Task: estimate the transition-state theory on ωB97M-V//r2SCAN+rVV10 result for the reaction O-[C5H13O2Si]* + Hf(OtBu)4 → O-Hf(OtBu)3* + [C5H13O2Si]OtBu* (Hf(OtBu)4 = tetrakis(tert-butoxo)hafnium) at a full inhibitor layer of trimethoxy(propyl)silane (bound by Si(nPr)(OMe)3 + H* → SiC5H13O2* + CH4O; 2.5 per nm²) on amorphous HfO₂ with 6.7 OH per 100 Å² of surface (1.19 nm² cell, gas at 10 Pa) (remark: not checked against measurements; a higher saddle may lie on the way; an unconfirmed saddle; one patch of a glass that a learned potential made; other bonds change too; with estimated vibrations).
Answer: log10(k_−1/s⁻¹) for the reverse step at 250 °C 1.2

Task: estimate the transition-state theory on rev-vdW-DF2//r2SCAN+rVV10 result for the reaction Ru(tmm)(CO)3 → Ru(tmm)(CO)3* (between the inhibitors; Ru(tmm)(CO)3 = tricarbonyl(trimethylenemethane)ruthenium) at a full inhibitor layer of (dimethylamino)trimethylsilane (bound by SiMe3(NMe2) → SiC5H14N* + ½ H2; 2.0 per nm²) on bare Mo(110) (1.54 nm² cell, gas at 10 Pa) (remark: not checked against measurements; from a constrained structure, not a true saddle; the inhibitors move aside, over an unknown barrier; the top may be a constrained point on the way into the layer; with estimated vibrations).
Answer: log10(k_−1/s⁻¹) for the reverse step at 250 °C -32.8 and log10 of the fraction of impinging molecules that react at 250 °C -10.2

Q: What does transition-state theory on rev-vdW-DF2//r2SCAN+rVV10 give for the reaction Hf(OiPr)4 → Hf(OiPr)3* + OiPr* (Hf(OiPr)4 = tetraisopropoxohafnium) at a full inhibitor layer of butanethiol (bound by BuSH → C4H9* + S* + ½ H2; 2.7 per nm²) on bare (110) face of tungsten (1.48 nm² cell, gas at 10 Pa) (remark: not checked against measurements; an unconfirmed saddle; the inhibitors move aside, over an unknown barrier; with estimated vibrations)?
A: The log10(k_−1/s⁻¹) for the reverse step at 250 °C is 2.3.

Q: What does transition-state theory on r2SCAN+rVV10 give for the reaction O-H* + Hf(MeCp)2Me(OMe) → O-Hf(MeCp)2(OMe)* + CH4 (Hf(MeCp)2Me(OMe) = methoxo(methyl)bis(methylcyclopentadienyl)hafnium) at a full inhibitor layer of acetic acid (bound by AcOH + OH* → C2H3O2* + H2O; 3.4 per nm²) on amorphous SiO₂ with 4.1 OH per 100 Å² of surface (1.45 nm² cell, gas at 10 Pa) (remark: not checked against measurements; a spectator ligand has slipped on or left its metal; one patch of a glass that a learned potential made; the slab has a lower form; with estimated vibrations)?
A: The log10(k_−1/s⁻¹) for the reverse step at 250 °C is -4.3.

Q: What does transition-state theory on r2SCAN+rVV10 give for the reaction WF6 → WF5* + F* at a full inhibitor layer of acetylacetone (enol) (bound by Hacac → C5H7O2* + ½ H2; 3.4 per nm²) on bare TiN(100) (1.78 nm² cell, gas at 10 Pa) (remark: not checked against measurements; a product has no bond to the surface, and might desorb; each molecule is taken to wait as the bound ion; its electronic state is in doubt; with estimated vibrations)?
A: The log10(k_−1/s⁻¹) for the reverse step at 400 °C is 1.9.

Q: What does transition-state theory on optB88-vdW//r2SCAN+rVV10 give for the reaction Ru(tmm)(CO)3 → Ru(tmm)(CO)2* + CO* (Ru(tmm)(CO)3 = tricarbonyl(trimethylenemethane)ruthenium) at a full inhibitor layer of bis(dimethylamino)dimethylsilane (bound by SiMe2(NMe2)2 → SiC6H17N2* + ½ H2; 1.9 per nm²), less one molecule per cell, on bare Ru(0001) (1.57 nm² cell, gas at 10 Pa) (remark: not checked against measurements; from a constrained structure, not a true saddle; with estimated vibrations)?
A: The log10(k_−1/s⁻¹) for the reverse step at 250 °C is 11.4 and the base-10 logarithm of the per-site forward rate in s⁻¹ at 250 °C, assuming no reverse reaction is 4.2.

Q: What does transition-state theory on rev-vdW-DF2//r2SCAN+rVV10 give for the reaction [C4H9O3P]H* + RuO4 → [C4H9O3P]RuO3(OH)* at a full inhibitor layer of butylphosphonic acid (bound by BuPO3H2 → PC4H10O3* + ½ H2; 5.4 per nm²), less one molecule per cell, on bare Cu(111) (1.48 nm² cell, gas at 10 Pa) (remark: not checked against measurements; from a constrained structure, not a true saddle; its electronic state is in doubt; the rate leaves out the wait in a deeper state, so may be far too fast; the reference layer relaxed to a lower form; the top may be a constrained point on the way into the layer; with estimated vibrations)?
A: The log10(k_−1/s⁻¹) for the reverse step at 250 °C is 0.1 and the log10 of the fraction of impinging molecules that react at 250 °C is -7.3.

Task: estimate the transition-state theory on r2SCAN+rVV10 result for the reaction [C2H5O]* + Mo(NtBu)2(NMe2)2 → NMe2* + [C2H5O]Mo(NtBu)2(NMe2) (Mo(NtBu)2(NMe2)2 = bis(tert-butylimido)bis(dimethylamido)molybdenum) at a full inhibitor layer of ethanol (bound by EtOH + OH* → C2H5O* + H2O; 5.4 per nm²), less one molecule per cell, on amorphous Al₂O₃ with 7.2 OH per 100 Å² of surface (1.11 nm² cell, gas at 10 Pa) (remark: not checked against measurements; from a constrained structure, not a true saddle; in the adsorbed product the ligand only bridges to the surface; one patch of a glass that a learned potential made; the constraint may raise the top; the slab has a lower form; with estimated vibrations).
Answer: log10(k_−1/s⁻¹) for the reverse step at 250 °C 7.5